First-principles data

Compound, Case, Functional, Remark, Oxygen-17 quadrupolar coupling C_Q [MHz]
amorphous InGaZnO4, "O atom (bonded to 1 In, 1 Ga and 1 Zn; 3.93 Å from the defect) at an O vacancy holding one H (charge -1; as H on metal; the missing O was bonded to 3 In; nearest metals In at 1.9 Å, In at 2.0 Å, In at 2.2 Å, Zn at 3.0 Å and In at 3.1 Å)", HSE06 on r2SCAN geometries, "such values missed their lab check; a learned potential made the glass; it may ionize in a larger cell; metals trap two of the electrons, and in HSE06 such forms are almost never as stable as charge +1", 4.02